Computed values

Substitutional aluminum on the gallium site neighboring a beryllium interstitial defect in gallium mononitride (GaN) (net charge +2 e) was studied in DFT-r2SCAN (remark: such values missed their lab check), where its initial-state contribution to the N 1s XPS binding-energy shift from the pristine crystal, averaged over 2 atoms 1.4 Å from the defect centre equals 1.30 eV, its defect-induced change in the 1s binding energy of one nitrogen atom 2.5 Å from the center of the defect (initial-state model, relative to the perfect crystal) equals 0.56 eV, its N 1s binding energy shift from the defect-free crystal in the initial-state approximation, for one atom 2.7 Å from the defect centre (lower value of 2 site types at this distance) equals 0.52 eV, its N 1s BE(defective) − BE(pristine), initial state only, single atom, higher-valued of 2 kinds of site at 2.7 Å from the defect centre equals 1.42 eV, its defect-induced change in the 1s binding energy of one nitrogen atom 3.0 Å from the center of the defect (initial-state model, relative to the perfect crystal) equals 0.77 eV and its initial-state contribution to the N 1s XPS binding-energy shift from the pristine crystal, averaged over 2 atoms 3.8 Å from the defect centre equals 0.79 eV.

Sc on Al's site next to interstitial N in wurtzite AlN in P63mc (charge -1) was studied in DFT-r2SCAN (remark: such values missed their lab check), where its N 1s BE(defective) − BE(pristine), initial state only, single atom, higher-valued of 2 kinds of site at 3.1 Å from the defect centre equals -0.76 eV, its defect-induced change in the 1s binding energy of one nitrogen atom 3.5 Å from the center of the defect (initial-state model, relative to the perfect crystal) equals -0.86 eV, its N 1s binding energy shift from the defect-free crystal in the initial-state approximation, for one atom 3.9 Å from the defect centre (lower value of 2 site types at this distance) equals -0.32 eV and its N 1s BE(defective) − BE(pristine), initial state only, single atom, higher-valued of 2 kinds of site at 3.9 Å from the defect centre equals -0.06 eV.